{"formula": "α-Al2O3", "case": "Ir interstitial defect, charge +2, spin 1/2, about Ci symmetry, nucleus: O with 4 Al at 1.88 to 2.08 Å and 1 Ir at 2.22 Å, 2.22 Å from the atom with the most spin, mean of 2 alike", "xc": "DD-PBE0 on HSE06 geometries", "Fermi contact hyperfine coupling a_iso of ¹⁷O [MHz]": -117, "¹⁷O anisotropic HFCC A_aniso (A∥ = A_iso + 2A_aniso) [MHz]": -25.5, "nuclear quadrupole coupling constant of ¹⁷O [MHz]": 1.92, "net unpaired spin inside the atomic Voronoi polyhedron [electrons]": 0.150}
{"formula": "monoclinic HfO2", "sg": "P21/c", "case": "Ba on Hf's site next to interstitial F, charge 0, spin 1/2, about C1 symmetry, nucleus: O with 3 Hf at 2.06 to 2.18 Å and 1 Ba at 2.52 Å, 4.79 Å from the atom with the most spin", "xc": "r²SCAN on HSE06 geometries", "remark": "a lower, rearranged state exists; in a test radical the isotropic part was over 25% off the all-electron value", "Fermi contact hyperfine coupling a_iso of ¹⁷O [MHz]": -6.51, "¹⁷O anisotropic HFCC A_aniso (A∥ = A_iso + 2A_aniso) [MHz]": -3.64}
{"formula": "monoclinic ZrO2", "sg": "P2_1/c, no. 14", "case": "C–Nb defect pair (C_O–Nb_Zr), charge -2, spin 1/2, on the O site with 4 Zr at a mean 2.21 Å, about C1 symmetry, nucleus: O with 3 Zr at 2.14 to 2.25 Å and 1 Nb at 2.20 Å, 2.2 Å from the atom with the most spin", "xc": "HSE06", "Fermi contact hyperfine coupling a_iso of ¹⁷O [MHz]": -2.01, "¹⁷O anisotropic HFCC A_aniso (A∥ = A_iso + 2A_aniso) [MHz]": -4.04, "nuclear quadrupole coupling constant of ¹⁷O [MHz]": -1.00, "asymmetry parameter η": 0.55, "net unpaired spin inside the atomic Voronoi polyhedron [electrons]": 0.035, "site-projected net spin of p character (PAW sphere) [electrons]": 0.008}